## La8Se3S9 (space group Pm)
LDA results
remark: doubtful: it includes the strain energy of another functional's geometry
La$_{2}$S$_{3}$–La$_{2}$Se$_{3}$ mixing energy (Pnma endmembers as reference): 3.120 meV per atom